tetragonal Al2SbAs (space group P-4m2), molybdenum replacing aluminum, ordered alloy; r2SCAN+rVV10; distance from the Mo atom to its nearest neighbour, As (charge +1): 2.51 Å; displacement of the Mo atom from the lattice site (charge +1): 0.12 Å; distance from the Mo atom to its nearest neighbour, As (charge 0): 2.53 Å; displacement of the Mo atom from the lattice site (charge 0): 0.28 Å